First-principles data

surface reaction SiCl<sub>2</sub>OCH(CH<sub>2</sub>N(CH<sub>3</sub>)<sub>2</sub>)(CH<sub>3</sub>)(ads) → dmap(ads) + SiCl<sub>2</sub>(ads) on δ-Ni<sub>2</sub>Si(100) (Ni termination, b < a < c), dmap: 1-dimethylamino-2-propoxide; rev-vdW-DF2 (remark: the barrier may be too low, as DFT didn't follow the whole path); breaking O-Si bond distance at the TS: 2.37 Å; modulus of the imaginary harmonic frequency of the transition structure on a rigid slab: 139 cm⁻¹; net Bader charge on the adsorbate in the activated complex: -0.43 e; zero-point energy contribution to the forward activation barrier: -0.02 eV
β-Si<sub>3</sub>N<sub>4</sub>, vacancy–O defect pair (V<sub>N</sub>–O<sub>N</sub>), charge +1, spin 1/2, on the N site with 3 Si at a mean 1.73 Å and the N site with 3 Si at a mean 1.74 Å, about Cs symmetry, nucleus: O with 2 Si at 1.68 Å, part of the defect, 2.38 Å from the atom with the most spin; HSE (remark: this charge is never the stable one); N<sub>p</sub>↑ − N<sub>p</sub>↓ in the atom's PAW sphere: 0.018 electrons
rutile-phase TiO<sub>2</sub> containing 1 Lu in place of Ti and 1 F in place of O per 8 formula units, most stable configuration found, fully relaxed cell, orthorhombic Imm2, parent rutile axes with a ≤ b, monodomain, constant strain, T = 0 K; GGA-PBEsol (remark: the same calculation in r2SCAN+rVV10 missed its lab check; undoped rutile TiO2 comes out much too soft); b-axis large-signal dielectric constant κ for a ±1 MV/cm field swing: 97.4; ΔP<sub>b</sub> at 1 MV/cm (stiffer polarity): 8.29 μC cm⁻²; b-axis energy storage density (ESD) at 1 MV/cm in the stiffer sense: 4.04 J/cm³; P<sub>ind</sub> along b at 1 MV/cm (softer field polarity): 8.78 μC cm⁻²; stored energy density at 1 MV/cm along the b axis for the softer field polarity: 4.35 J/cm³
low-density a-InGaZnO<sub>4</sub> (ρ = 5.53 g/cm³), O atom (bonded to 2 In and 1 Zn; 3.03 Å from the defect) at interstitial H (charge -1; as a hydroxyl; nearest metals Ga at 2.4 Å, Zn at 2.5 Å, In at 3.1 Å, Ga at 3.4 Å and Zn at 3.6 Å); HSE06 on r²SCAN geometries (remark: such values missed their lab check; a learned potential made the glass; metals trap two of the electrons, and in HSE06 such forms are almost never as stable as charge +1; includes a lasting rearrangement of the glass); ¹⁷O C_Q: 4.25 MHz
orthorhombic HfCuSi in Pnma, structure optimized with r2SCAN, axes chosen so that c > a > b; GGA-PBEsol; areal ballistic conductance for transport normal to the (111) plane: 0.395 ×10¹⁵ S/m²
orthorhombic LaRhZn in Pnma, structure optimized with r2SCAN, axes chosen so that c > a > b; HSE; (ρ₀λ)_a, constant mean free path: 28.5 ×10⁻¹⁶ Ω m²; (ρ₀λ)_b, constant mean free path: 16.2 ×10⁻¹⁶ Ω m²; resistivity–mean free path product for transport along c, constant-λ approximation: 35.5 ×10⁻¹⁶ Ω m²; constant-mean-free-path ρλ (harmonic mean over the three principal axes): 24.0 ×10⁻¹⁶ Ω m²
aluminum adatom on the L1_2-type Al<sub>3</sub>Li(110) face terminated by both aluminum and lithium, outermost atoms shifted to the lowest-energy configuration found without enlarging the as-cut cell; RPBE + transition-state theory with r²SCAN vibrations (remark: the same calculation in r2SCAN missed its lab check on pure metals' adatoms; its lowest form is Al on Li's site plus Li adatom; this form of the face wouldn't be stable in equilibrium); log10 of the defect diffusion coefficient along [001] in cm²/s at 300 °C: -4.2; log10 of the surface-layer thickness–diffusivity product for mass transport (δD, cm^3 s^-1), 100 °C, along [001], at exact stoichiometry: -17.4; log10 of the surface-layer thickness–diffusivity product for mass transport (δD, cm^3 s^-1), 300 °C, along [001], at exact stoichiometry: -14.8; log10 of the surface-layer thickness–diffusivity product for mass transport (δD, cm^3 s^-1), 400 °C, along [001], at exact stoichiometry: -14.1
CH<sub>3</sub>CH(CH<sub>2</sub>)CH<sub>3</sub> adsorbed on Al-terminated θ-CuAl<sub>2</sub>(001), supercell area of 1.46 nm²; r²SCAN+rVV10//rev-vdW-DF2 (remark: not checked against measurements; the surface itself rearranges); ΔE<sub>f</sub> per adsorbate at 3.4 nm^-2 vs. CH<sub>4</sub>(g) and H<sub>2</sub>(g), mean: 2.18 eV; ΔE<sub>f</sub> per adsorbate at 4.1 nm^-2 vs. CH<sub>4</sub>(g) and H<sub>2</sub>(g), mean: 2.14 eV; ΔE<sub>f</sub> per adsorbate at 4.8 nm^-2 vs. CH<sub>4</sub>(g) and H<sub>2</sub>(g), mean: 2.33 eV; ΔE<sub>f</sub> per adsorbate at 5.5 nm^-2 vs. CH<sub>4</sub>(g) and H<sub>2</sub>(g), mean: 2.62 eV
clean ruthenium (0001) surface, reaction [C4H9S]* + HfI4 → I* + [C4H9S]HfI3 at a full inhibitor layer of butanethiol (bound by BuSH → C4H9S* + ½ H2; 5.7 per nm²), less one molecule per cell,, at a gas pressure of 10 Pa, in a 1.57 nm² simulation cell; transition-state theory on r²SCAN+rVV10 (remark: not checked against measurements; a lower path may exist; from a constrained structure, not a true saddle; the separated products may be too high; the top may be a constrained point on the way into the layer; with estimated vibrations); log10(r<sub>net</sub> / s⁻¹) per site at 150 °C, competing reactions neglected: -12.9; log10(r<sub>net</sub> / s⁻¹) per site at 250 °C, competing reactions neglected: -10.7; log10(r<sub>net</sub> / s⁻¹) per site at 350 °C, competing reactions neglected: -9.2
amorphous indium gallium zinc oxide with an atomic ratio of In:Ga:Zn = 5:1:3, Zn atom (neighbours O at 1.93, 1.95, 1.98 and 2.06 Å; nearest metal Zn at 2.88 Å), defect-free, melt-quenched sample 3; HSE06 ΔSCF on r²SCAN geometries (remark: not checked against measurements; a learned potential made the glass); Zn 2p XPS binding energy shift vs. the mean over Zn atoms in the defect-free film: -0.05 eV
second transition state in the aqueous cleavage of the Al-O bond of Al(OH)2(H2O)-OSi(OH)3 (a cluster model of a silicate of Al) by HF with H3O⁺, 3 further explicit waters, etchant at 1 mol/L, its parts already together, a path on which the metal first binds the new group; at this point: 2 H transfers; ωB97M-V/SMD//B3LYP-D4; Wiberg bond index of the Al–O bond to the leaving group: 0.39; IAO net charge q(Al) of the central atom: 1.49 e; IAO-derived partial atomic charge on the O being displaced: -0.95 e
a-Si<sub>3</sub>N<sub>4</sub> [4.3 NH<sub>2</sub> + 4.3 NH per nm²] in comparison with a-SiO<sub>2</sub> [4.1 OH per nm²], initial uptake of Hf(NO3)4 with no inhibitor, partial pressure of the precursor: 10 Pa; transition-state theory on ωB97M-V//r²SCAN+rVV10 (no better than guessing on published processes) (remark: r2SCAN+rVV10 missed its lab check on sticking probabilities; first steps on ideal surfaces, not a film's selectivity; one patch of a glass that a learned potential made; the limits are for a further step that takes 1 s or no time; the slab has a lower form; this approach missed its lab check on selectivity; uptake on Si3N4 may be too high); lower limit of the base-10 logarithm of the rate of uptake on Si<sub>3</sub>N<sub>4</sub> relative to that on SiO<sub>2</sub> at 150 °C: 0.0; upper limit of the base-10 logarithm of the uptake rate on Si<sub>3</sub>N<sub>4</sub> relative to SiO<sub>2</sub> at 150 °C: 1.1
4H-SiC, Ti interstitial, 4H polytype, charge +2, spin 1, about C3v symmetry, nucleus: Si with 4 C at 1.78 to 2.05 Å and 1 Ti at 2.22 Å, 2.22 Å from the atom with the most spin, mean of 3 alike; DD-PBE0 on HSE06 geometries (remark: the isotropic part lacks core polarization); ²⁹Si isotropic hyperfine coupling constant: -1.56 MHz; ²⁹Si dipolar hyperfine coupling T (A∥ = a<sub>iso</sub> + 2T): -3.13 MHz
Ag in Fm-3m, jump of one solute Hf atom into a neighboring Ag vacancy, 2.9 Å jump with fractional vector 0, 0.5, 0.5; GGA-PBEsol (remark: not checked against measurements); migration barrier: 0.72 eV
bare TiN(100), reaction C5H7O2* + H2O → Hacac + OH* at a full inhibitor layer of acetylacetone (enol) (bound by Hacac → C5H7O2* + ½ H2; 3.4 per nm²), 1.78 nm² cell, gas at 10 Pa; transition-state theory on rev-vdW-DF2//r²SCAN+rVV10 (remark: r2SCAN+rVV10 missed its lab check on layers' densities and losses; no saddle was found); lg of the reactive collision probability at the surface at 250 °C: -3.8
first intermediate in the aqueous cleavage of the Si-Si bond of SiH2-Si on an edge of a ten-atom cage cut from silicon and capped with H, as on a (100) face (a cluster model of silicon) by OH⁻, 3 further explicit waters, etchant at 1 mol/L, associative path; at this point: adduct; ωB97M-V/SMD//B3LYP-D4; Wiberg bond index of the Si–Si bond to the leaving group: 0.96; IAO net charge q(Si) of the central atom: 0.70 e; IAO-derived partial atomic charge on the Si being displaced: -0.01 e; Si–O Wiberg index for the newly created bond: 0.53
transition state in the aqueous cleavage of the Ga-O bond of GaF2(H2O)-OGa(OH)2(H2O) (a cluster model of Ga2O3) by OH⁻, 3 further explicit waters, etchant at 1 mol/L, hydrolysis; at this point: Ga-O breaks; ωB97M-V/SMD//B3LYP-D4; Wiberg bond index of the Ga–O bond to the leaving group: 0.11; IAO net charge q(Ga) of the central atom: 1.40 e; IAO-derived partial atomic charge on the O being displaced: -0.84 e
Ca-substituted perovskite SrTiO<sub>3</sub> (4 Ca on Sr sites per 8 formula units), epitaxial (001) film, in-plane biaxial strain of -1%, single quasirandom supercell in space group Pm, a ≤ b in pseudocubic notation; PBEsol on r²SCAN+rVV10 geometries (remark: not checked against measurements; for one orientation of the dopants); average strontium Born charge along a: 2.52 e; site-averaged b-axis Born effective charge of strontium: 2.48 e; ⟨Z*<sub>cc</sub>⟩ of Sr: 2.58 e; average calcium Born charge along a: 2.48 e; site-averaged b-axis Born effective charge of calcium: 2.61 e; ⟨Z*<sub>cc</sub>⟩ of Ca: 2.47 e
hydroxylated α-Al2O3(0001), with 15.3 bridging OH per nm², reaction O-H* + AlMe2(OiPr) → O-AlMe2* + iPrOH (first ligand exchange), 1.37 nm² cell; r²SCAN+rVV10 (remark: not checked against measurements); energy change on reactant adsorption (adsorbed minus separated): -2.27 eV; energy of the separated products relative to the separated reactants: -0.65 eV; energy of the separated products relative to the separated reactants for the best site identified: -1.10 eV; reaction energy ΔE<sub>r</sub> before product desorption, referenced to the separated reactants: -2.06 eV; desorption energy E<sub>des</sub> of the gaseous product: 1.41 eV
oxygen vacancy in amorphous In–Ga–Zn–O (In:Ga:Zn = 1:2:1), 171-atom cell, configuration 2, Fermi energy at the conduction band edge, ½O<sub>2</sub> reference; HSE (remark: a learned potential made the glass; not checked against measurements; corrected for the glass's own relaxation); formation energy E^f[X^q] of the lowest-energy site, q = +2: 2.08 eV
cubic Ni in Fm-3m, solute Ag on the (111) surface, Ag dopant occupying a step-edge Ni lattice site, one dopant per 7.3 Å step length, non-reconstructed (332) vicinal slab, 11.3 Å terraces, close-packed B-step with a triangular microfacet; r²SCAN+rVV10 on rescaled PBEsol geometries; magnetic moment on the Ag atom: 0.0 μ_B
helium–lanthanum neutral-atom pair in isolation, zero of energy at infinitely separated atoms, lowest electronic state obtained; scalar-relativistic LDA (remark: not checked against measurements); potential energy of interaction with the atoms 0.1 Å apart: 7561.5 eV; potential energy of interaction with the atoms 0.125 Å apart: 5241.3 eV; potential energy of interaction with the atoms 0.15 Å apart: 3840.9 eV; potential energy of interaction with the atoms 0.2 Å apart: 2276.9 eV; potential energy of interaction with the atoms 0.25 Å apart: 1443.2 eV; potential energy of interaction with the atoms 0.3 Å apart: 959.2 eV
In on W's site in free-standing monolayer 2H-WS2; rev-vdW-DF2 (remark: a lower bound, as the guest's own compounds aren't counted; not checked against measurements); formation energy of the neutral defect (W-rich, In from solid In): 5.32 eV; formation energy of the neutral defect (S-rich, In from solid In): 2.83 eV
gas-phase reaction Ru(EtCp)2 + C6H5OH → Ru(OC6H5)(EtCp) + EtCpH, second reactant: a molecular model of a phenolic hydroxyl; surface modeled: an oxidised carbon mask, or a resist; EtCpH: 1-ethylcyclopentadiene; ωB97X-D3(BJ) (remark: the new group bends back onto the metal, which a surface may not allow); ΔS<sub>rxn</sub> at 298 K and 1 bar: 20.7 J/(mol K); zero-point energy correction to the reaction enthalpy: -7.0 kJ mol⁻¹
amorphous In-Ga mixed oxide with a molar In-to-Ga ratio of 1:5, O atom (bonded to 3 Ga; 3.37 Å from the defect) at an O vacancy (charge +2; the missing O was bonded to 3 Ga; nearest metals Ga at 2.0 Å, Ga at 2.1 Å, Ga at 2.5 Å, In at 3.0 Å and Ga at 3.3 Å); r²SCAN (remark: such values missed their lab check; a learned potential made the glass); ¹⁷O C_Q: 4.63 MHz; quadrupolar asymmetry parameter η<sub>Q</sub>: 0.69
reaction Rh(C2H4)2(acac)* + O* → Rh(CH3C(O)CHC(CH2)O)(C2H4)2* + OH* on Rh(211), acac: acetylacetonate; optB88-vdW//rev-vdW-DF2 (remark: the same calculation in rev-vdW-DF2 missed its lab check); activation energy relative to the separately adsorbed reactants: 0.94 eV
gas-phase reaction Si(CH3)3(OH) → Si(CH3)2(O) + CH4; transition-state theory on r²SCAN-D4//PBE0-D3(BJ) with Lindemann falloff (remark: the same calculation in ωB97M-V missed its lab check on main-group rates); log₁₀ of the unimolecular rate constant k<sub>uni</sub> (s⁻¹) at 300 °C in 100 Pa of N<sub>2</sub>: -9.4
molybdenite (MoS<sub>2</sub>) in P6<sub>3</sub>/mmc, Sn dopant on a S site; r²SCAN+rVV10; Bader charge of the Sn atom in charge state +1: 0.77 e; Bader charge of the Sn atom in charge state 0: 0.62 e; Bader charge of the Sn atom in charge state -1: 0.47 e; Bader charge of the Sn atom in charge state -2: 0.35 e
silylated amorphous SiO<sub>2</sub> at coverages of 2.1 nm⁻² for OSi(CH3)3 and 2.1 nm⁻² for OH, band of the rock of CH3 bonded to Si (mixed with the antisymmetric Si-C stretch of CH3 bonded to Si; the 2nd highest in wavenumber of 3 such; 6 modes per cell), 1.5 nm² surface cell; rev-vdW-DF2 (remark: not checked against measurements; one small patch, and a learned potential made the glass); infrared band strength per cell for out-of-plane polarisation: 36 km/mol
diamond cubic Si in Fd-3m, Ga–B defect pair (Ga<sub>Si</sub>–B<sub>Si</sub>), charge -1, spin 1/2, about C3v symmetry, nucleus: Si with 3 Si at 2.34 to 2.37 Å and 1 Ga at 2.43 Å, 3.96 Å from the atom with the most spin, mean of 3 alike; PBEsol on HSE06 geometries (remark: probably depends on the cell's size; the isotropic part lacks core polarization); ²⁹Si isotropic hyperfine coupling constant: -2.58 MHz; ²⁹Si dipolar hyperfine coupling T (A∥ = a<sub>iso</sub> + 2T): -2.05 MHz
dissociative electron ionisation of isolated SiH<sub>3</sub>OO to SiH<sub>3</sub>O⁺ + O + 2e⁻ (cation rearranged), parent molecule: silylperoxyl radical; r²SCAN-D4//ωB97X-D3(BJ) (remark: not checked against measurements); thermodynamic threshold (T = 0 K): 9.10 eV
the reaction NH* → H* + N* on Ir(111) precovered with 7.8 NH per nm², 1.03 nm² cell; r²SCAN+rVV10//rev-vdW-DF2 (remark: the same calculation in rev-vdW-DF2 missed its lab check on clean surfaces' barriers); forward activation barrier from the adsorbed reactant: 1.08 eV; E<sub>TS</sub> − E(separately adsorbed products): 1.28 eV; transition-state energy relative to that on the clean surface, both referenced to the gas phase: 1.09 eV